Calculated properties

Crystal, System, Theory, Remark, ¹⁷O quadrupolar coupling constant C_Q [MHz], ηQ
amorphous InGaZnO4 (cooled at 3 K/ps), "O atom (bonded to 2 In, 1 Ga and 1 Zn; 2.89 Å from the defect) at interstitial H (charge -1; as H on metal; nearest metals Zn at 1.5 Å, Ga at 2.5 Å, Ga at 2.7 Å, In at 2.9 Å and Ga at 3.0 Å)", r²SCAN, such values missed their lab check; a learned potential made the glass; usually not the lowest form at this charge; includes a lasting rearrangement of the glass, 2.83, 0.67